Formula & System & Functional & Remark & Result \\
\hline
low quartz (silica) & pair made of a S dopant on an O site and a vacant O site, charge +1, spin 1/2, about C1 symmetry, nucleus: Si with 4 O at 1.58 to 1.81 Å, part of the defect, 4.5 Å from the atom with the most spin & DFT-HSE06 & this charge is never the stable one; the isotropic part lacks core polarization & principal ²⁹Si hyperfine value (smallest in size) 0.25 MHz; principal ²⁹Si hyperfine value (middle in size) 0.26 MHz; principal ²⁹Si hyperfine value (largest in size) -0.40 MHz \\
bare TiN (100) substrate & C atom (bonded to H, 2 C and Ru; one of 5 alike) of intact adsorbed RuCpEt(CO)2, adsorbed at a surface density of 0.86 × 10¹⁴ per cm² & r2SCAN ΔSCF on r2SCAN+rVV10 geometries & not checked against measurements & initial-state part of the C 1s shift (relative to C bonded to H, 2 C and Ru in gaseous RuCpEt(CO)2, after adding the adsorbate-free surface's work function) -0.63 eV \\